Within DFT-r2SCAN, Na2BiInSe4 (space group P2/c) is found to have a ρ_calc of 5.60 g/cm3, a formation energy with respect to competing phases of 53 meV atom⁻¹ and a cohesive energy (E_coh) of 3.00 eV/atom.
Within r2SCAN+rVV10, Ga3AsS3 (space group R3m) is found to have a ρ_calc of 4.24 g/cm3, a formation energy with respect to competing phases of 30 meV atom⁻¹ and a cohesive energy (E_coh) of 3.73 eV/atom.
Within DFT-r2SCAN, orthorhombic magnesium germanium nitride (space group Pna21, No. 33) is found to have a ρ_calc of 4.41 g/cm3, a formation energy with respect to competing phases of -257 meV atom⁻¹ and a cohesive energy (E_coh) of 4.51 eV/atom. When it is measured, the density is 4.41 g/cm³ (X-ray density, X-ray powder diffraction).
Ba3GaN3 (space group P21/c) was studied in DFT-r2SCAN, where its ρ_calc equals 6.22 g/cm3 and its cohesive energy (E_coh) equals 3.97 eV/atom.
NiSc4N4H (space group Immm, No. 71) was studied in DFT-r2SCAN, where its ρ_calc equals 4.66 g/cm3, its formation energy with respect to competing phases equals 36 meV atom⁻¹, its cohesive energy (E_coh) equals 5.94 eV/atom and its DOS at the Fermi level equals 0.11 per eV per atom.
Within r2SCAN+U, CuMoO4 (copper(II) molybdate) (space group C2/m, No. 12) is found to have a ρ_calc of 4.57 g/cm3 and a formation energy with respect to competing phases of 26 meV atom⁻¹.
V3SbO10 (space group P1) was studied in DFT-r2SCAN, where its ρ_calc equals 4.86 g/cm3, its formation energy with respect to competing phases equals 47 meV atom⁻¹ and its cohesive energy (E_coh) equals 5.39 eV/atom.
indium tungsten oxide (InWO4) (space group Pnma, No. 62) was studied in DFT-r2SCAN, where its ρ_calc equals 6.08 g/cm3, its formation energy with respect to competing phases equals 61 meV atom⁻¹ and its cohesive energy (E_coh) equals 5.65 eV/atom.
Within DFT-r2SCAN, iron tin sulfide (Fe3Sn2S2) (space group R-3m, No. 166) is found to have a ρ_calc of 6.54 g/cm3, a formation energy with respect to competing phases of 111 meV atom⁻¹, a cohesive energy (E_coh) of 3.98 eV/atom and a DOS at the Fermi level of 0.45 per eV per atom.
lanthanum gallium aluminum nitride (La2Ga3AlN6) (space group P1, No. 1) was studied in DFT-PBEsol, where its ρ_calc equals 6.06 g/cm3.
Within r2SCAN+U, Ni7O6(SeO4) (space group R-3m, No. 166) is found to have a ρ_calc of 6.05 g/cm3 and a formation energy with respect to competing phases of 61 meV atom⁻¹.
Within DFT-r2SCAN, KSrBiTeO6 (space group P-1, No. 2) is found to have a ρ_calc of 6.33 g/cm3, a formation energy with respect to competing phases of 21 meV atom⁻¹ and a cohesive energy (E_coh) of 4.23 eV/atom.